Relaxed structures from a DFT study of the reaction N-H* + ZnEt2 → N-ZnEt* + C2H6 (first ligand exchange) on TiN(111), with a full layer of NH in the places of the next N

They can include metastable forms and reference structures, such as a clean host or a free molecule. Learned potentials proposed many of the starting structures, and made any amorphous part.

A slab (C2H16N48O12Ti48Zn), relaxed in r2SCAN+rVV10 with the first 48 atoms held:
127
Lattice="10.3475 0 0 -5.1737 8.9612 0 0 0 27.5" pbc="T T F"
O 1.725 0 6
O 6.898 0 6
O -0.862 1.494 6
O 4.312 1.494 6
O 1.725 2.987 6
O 6.898 2.987 6
O -0.862 4.481 6
O 4.312 4.481 6
O -3.449 5.974 6
O 1.725 5.974 6
O -0.862 7.468 6
O 4.312 7.468 6
Ti 3.449 0 6.95
Ti 8.623 0 6.95
Ti 0.862 1.494 6.95
Ti 6.036 1.494 6.95
Ti -1.725 2.987 6.95
Ti 3.449 2.987 6.95
Ti 0.862 4.481 6.95
Ti 6.036 4.481 6.95
Ti -1.725 5.974 6.95
Ti 3.449 5.974 6.95
Ti -4.312 7.468 6.95
Ti 0.862 7.468 6.95
N 0 0 8.17
N 5.174 0 8.17
N 2.587 1.494 8.17
N 7.761 1.494 8.17
N 0 2.987 8.17
N 5.174 2.987 8.17
N -2.587 4.481 8.17
N 2.587 4.481 8.17
N 0 5.974 8.17
N 5.174 5.974 8.17
N -2.587 7.468 8.17
N 2.587 7.468 8.17
Ti 1.725 0 9.389
Ti 6.898 0 9.389
Ti -0.862 1.494 9.389
Ti 4.312 1.494 9.389
Ti 1.725 2.987 9.389
Ti 6.898 2.987 9.389
Ti -0.862 4.481 9.389
Ti 4.312 4.481 9.389
Ti -3.449 5.974 9.389
Ti 1.725 5.974 9.389
Ti -0.862 7.468 9.389
Ti 4.312 7.468 9.389
N 3.446 0.003 10.608
N 0.859 1.494 10.611
N 6.039 1.491 10.613
N -1.723 2.985 10.613
N 3.449 2.988 10.609
N 0.865 4.486 10.611
N 6.04 4.479 10.606
N -1.723 5.974 10.609
N 3.451 5.975 10.614
N 0.861 7.469 10.612
N 6.032 7.469 10.612
N 3.449 8.959 10.614
Ti -0.003 0.005 11.838
Ti 5.16 0.009 11.831
Ti 2.584 1.495 11.834
Ti 7.766 1.493 11.839
Ti 0.006 2.996 11.825
Ti 5.179 2.99 11.823
Ti -2.585 4.48 11.834
Ti 2.582 4.479 11.839
Ti 0.001 5.97 11.838
Ti 5.189 5.965 11.831
Ti -2.588 7.472 11.823
Ti 2.583 7.463 11.845
N 4.31 1.5 13.048
N 4.311 4.492 13.046
N -3.442 5.976 13.049
N -0.853 7.473 13.045
N 1.726 0.001 13.051
N 6.9 0.002 13.053
N 9.479 1.482 13.057
N 1.717 2.987 13.051
N 6.899 2.988 13.051
N -0.859 4.474 13.05
N 1.72 5.965 13.06
N 4.312 7.469 13.052
Ti 3.464 2.984 14.242
Ti -1.735 5.984 14.243
Ti 3.442 0.005 14.284
Ti 0.864 1.501 14.288
Ti 6.032 1.495 14.281
Ti -1.719 2.992 14.287
Ti 0.86 4.477 14.291
Ti 6.045 4.477 14.284
Ti 3.462 5.992 14.295
Ti -4.307 7.466 14.281
Ti 0.872 7.486 14.292
Ti 3.422 8.914 14.372
N 2.591 7.474 15.328
N 0.01 0.002 15.357
N 5.163 0.01 15.357
N 2.589 1.509 15.353
N 7.758 1.503 15.357
N 0 2.987 15.364
N 5.171 2.993 15.351
N -2.575 4.49 15.353
N 2.583 4.506 15.416
N 0.024 5.983 15.416
N 5.188 5.969 15.357
N -2.58 7.467 15.352
H 2.744 4.057 16.315
H -0.445 5.901 16.315
H 5.168 0 16.372
H 2.602 1.48 16.367
H 7.744 1.495 16.372
H 0.003 2.994 16.378
H 5.174 2.98 16.366
H 7.743 4.484 16.368
H 5.18 5.968 16.372
H -2.592 7.465 16.367
H -5.164 8.946 16.372
Zn 1.894 6.268 16.664
H 1.373 3.62 18.224
H -0.147 4.498 18.215
C 1.604 5.775 18.529
C 0.841 4.457 18.688
H 2.57 5.707 19.041
H 1.061 6.58 19.036
H 0.679 4.187 19.738

A slab (C2H16N48O12Ti48Zn), relaxed in r2SCAN+rVV10 with the first 48 atoms held:
127
Lattice="10.3475 0 0 -5.1737 8.9612 0 0 0 27.5" pbc="T T F"
O 1.725 0 6
O 6.898 0 6
O -0.862 1.494 6
O 4.311 1.494 6
O 1.725 2.987 6
O 6.898 2.987 6
O -0.862 4.481 6
O 4.311 4.481 6
O -3.449 5.974 6
O 1.725 5.974 6
O -0.862 7.468 6
O 4.312 7.468 6
Ti 3.449 0 6.95
Ti 8.623 0 6.95
Ti 0.862 1.494 6.95
Ti 6.036 1.494 6.95
Ti -1.725 2.987 6.95
Ti 3.449 2.987 6.95
Ti 0.862 4.481 6.95
Ti 6.036 4.481 6.95
Ti -1.725 5.974 6.95
Ti 3.449 5.974 6.95
Ti -4.311 7.468 6.95
Ti 0.862 7.468 6.95
N 0 0 8.169
N 5.174 0 8.169
N 2.587 1.494 8.169
N 7.761 1.494 8.169
N 0 2.987 8.169
N 5.174 2.987 8.169
N -2.587 4.481 8.169
N 2.587 4.481 8.169
N 0 5.974 8.169
N 5.174 5.974 8.169
N -2.587 7.468 8.169
N 2.587 7.468 8.169
Ti 1.725 0 9.389
Ti 6.898 0 9.389
Ti -0.862 1.494 9.389
Ti 4.311 1.494 9.389
Ti 1.725 2.987 9.389
Ti 6.898 2.987 9.389
Ti -0.862 4.481 9.389
Ti 4.311 4.481 9.389
Ti -3.449 5.974 9.389
Ti 1.725 5.974 9.389
Ti -0.862 7.468 9.389
Ti 4.312 7.468 9.389
N 3.451 0.003 10.611
N 8.62 0.001 10.613
N 0.859 1.492 10.607
N 6.035 1.495 10.614
N 3.447 2.985 10.613
N 8.619 2.987 10.612
N 0.863 4.48 10.61
N 6.039 4.481 10.613
N -1.721 5.976 10.607
N 3.452 5.97 10.609
N -4.311 7.466 10.609
N 0.863 7.471 10.613
Ti 5.179 0.002 11.839
Ti 10.345 0 11.835
Ti 2.571 1.486 11.831
Ti 7.756 1.491 11.839
Ti -0.001 2.983 11.824
Ti 5.169 2.993 11.844
Ti -2.571 4.491 11.831
Ti 2.589 4.487 11.837
Ti 0.003 5.976 11.835
Ti 5.166 5.977 11.837
Ti -2.583 7.467 11.824
Ti 2.593 7.457 11.823
N 1.735 2.982 13.046
N -0.855 4.478 13.049
N 6.898 5.964 13.044
N -3.452 8.955 13.049
N 6.892 0.011 13.056
N -0.862 1.492 13.052
N 4.312 1.492 13.053
N 6.898 2.985 13.052
N 4.305 4.489 13.06
N 1.729 5.981 13.051
N -0.862 7.466 13.05
N 4.303 7.468 13.05
Ti 0.851 4.471 14.242
Ti -4.297 7.473 14.241
Ti 3.445 -0.001 14.28
Ti 0.854 1.487 14.287
Ti -1.72 2.991 14.28
Ti 3.458 2.97 14.297
Ti 6.05 4.467 14.289
Ti -1.714 5.98 14.286
Ti 3.446 5.98 14.289
Ti 0.867 7.466 14.284
Ti 3.45 8.955 14.287
Ti 6.007 1.546 14.375
N 5.177 2.981 15.328
N 2.575 1.483 15.357
N 7.77 1.492 15.359
N 0.006 2.987 15.352
N -2.573 4.486 15.356
N 2.613 4.473 15.419
N 5.17 5.949 15.411
N 0.012 5.965 15.353
N -2.59 7.462 15.352
N 2.588 7.466 15.366
N 5.176 8.945 15.354
N -0.003 8.952 15.357
H 2.147 4.56 16.319
H 5.325 6.412 16.303
H 0.005 0.004 16.369
H 2.579 1.491 16.372
H 7.768 1.516 16.373
H -0.01 2.99 16.367
H -2.585 4.49 16.37
H -0.014 5.971 16.367
H -2.593 7.481 16.367
H 2.576 7.474 16.38
H -0.019 8.958 16.372
Zn 4.493 4.205 16.659
H 3.991 6.858 18.164
C 4.302 4.721 18.533
H 5.658 6.438 18.533
C 4.617 6.2 18.777
H 3.277 4.507 18.855
H 4.945 4.096 19.16
H 4.464 6.5 19.82
